First-principles data

Formula	Space group	Case	Theory	Result
rhombohedral yttrium scandium selenide (YScSe₂)	R3m, no. 160	(112̄0)-oriented surface, d_slab = 3.8 Å	r²SCAN	average nearest-neighbor distance ⟨dNN⟩ 2.633 angstrom; geometric slab thickness excluding atomic radii 2.458 angstrom; minimum interatomic distance 2.586 angstrom
Sr4RhPt	C2/c	(001) surface, 8.3 Å film	r²SCAN	average nearest-neighbor distance ⟨dNN⟩ 2.968 angstrom; geometric slab thickness excluding atomic radii 6.646 angstrom; minimum interatomic distance 2.797 angstrom
orthorhombic ordered Rb₀.₅Li₀.₅Br	Immm, no. 71	(100)-oriented surface, d_slab = 4.3 Å	HSE	average nearest-neighbor distance ⟨dNN⟩ 2.611 angstrom; geometric slab thickness excluding atomic radii 4.313 angstrom; minimum interatomic distance 2.354 angstrom
monoclinic titanium indium nitride (Ti₃InN)	C2/m, no. 12	(100)-oriented surface, d_slab = 13.3 Å	r²SCAN	average nearest-neighbor distance ⟨dNN⟩ 2.212 angstrom; geometric slab thickness excluding atomic radii 11.39 angstrom; minimum interatomic distance 1.986 angstrom
trigonal uranium bismuth oxide (UBi₂O₆)	P3̄m1, no. 164	(112̄0)-oriented surface, d_slab = 5.8 Å	HSE	average nearest-neighbor distance ⟨dNN⟩ 2.064 angstrom; geometric slab thickness excluding atomic radii 5.061 angstrom; minimum interatomic distance 1.835 angstrom
monoclinic ZrS₂I₂	C2/m, no. 12	2D slab, 4-layer-thick film	HSE06+D3	average nearest-neighbor distance ⟨dNN⟩ 2.508 angstrom; geometric thickness (center to center of the outermost atoms) 25.57 angstrom; average interlayer spacing 7.206 angstrom
Nb3MoRu2	Cmmm	(010) surface, 13.4 Å film	r²SCAN	average nearest-neighbor distance ⟨dNN⟩ 2.692 angstrom; geometric slab thickness excluding atomic radii 11.28 angstrom; minimum interatomic distance 2.596 angstrom
monoclinic iron bismuth hafnium oxide (FeBi₂HfO₆)	P2₁/c, no. 14	(010)-oriented surface, d_slab = 6.0 Å	HSE	average nearest-neighbor distance ⟨dNN⟩ 2.005 angstrom; geometric slab thickness excluding atomic radii 4.906 angstrom; minimum interatomic distance 1.915 angstrom
Hf2ZrNbN4	I-4m2	(100) surface, 9.0 Å film	r²SCAN	average nearest-neighbor distance ⟨dNN⟩ 2.207 angstrom; geometric slab thickness excluding atomic radii 7.218 angstrom; minimum interatomic distance 2.164 angstrom
Pd₂Al intermetallic	-	(001) thin film, ~15 Å thick, outermost Pd replaced by Au	GGA-PBEsol	average nearest-neighbor distance ⟨dNN⟩ 2.577 angstrom; geometric thickness (center to center of the outermost atoms) 13.24 angstrom; shortest interatomic distance between a substituted site and the remainder of the film 2.664 angstrom
monoclinic lanthanum gold sulfide (LaAuS₂)	C2/m, no. 12	(010)-oriented surface, d_slab = 11.5 Å	r²SCAN	average nearest-neighbor distance ⟨dNN⟩ 2.427 angstrom; geometric slab thickness excluding atomic radii 9.239 angstrom; minimum interatomic distance 2.277 angstrom
orthorhombic hafnium palladium antimonide (HfPdSb)	Pnma, no. 62	(010)-oriented surface, d_slab = 10.9 Å	r²SCAN	average nearest-neighbor distance ⟨dNN⟩ 2.711 angstrom; geometric slab thickness excluding atomic radii 9.546 angstrom; minimum interatomic distance 2.607 angstrom
trigonal PdAuIn₂ intermetallic	P3̄m1, no. 164	(101̄0)-oriented surface, d_slab = 10.9 Å	r²SCAN	average nearest-neighbor distance ⟨dNN⟩ 2.709 angstrom; geometric slab thickness excluding atomic radii 9.244 angstrom; minimum interatomic distance 2.665 angstrom
tetragonal scandium nitride (Sc₂N)	I4₁/amd, no. 141	(001)-oriented surface, d_slab = 7.1 Å	r²SCAN	average nearest-neighbor distance ⟨dNN⟩ 2.206 angstrom; geometric slab thickness excluding atomic radii 5.052 angstrom; minimum interatomic distance 2.193 angstrom
trigonal gold indium antimonide (AuInSb)	P3m1, no. 156	(112̄0)-oriented surface, d_slab = 10.1 Å	r²SCAN	average nearest-neighbor distance ⟨dNN⟩ 2.766 angstrom; geometric slab thickness excluding atomic radii 8.259 angstrom; minimum interatomic distance 2.737 angstrom
orthorhombic iron aluminum boride (Fe₃Al₂B₂)	Cmmm, no. 65	(110)-oriented surface, d_slab = 14.2 Å	GGA-PBEsol	average nearest-neighbor distance ⟨dNN⟩ 2.084 angstrom; geometric slab thickness excluding atomic radii 13.66 angstrom; minimum interatomic distance 1.730 angstrom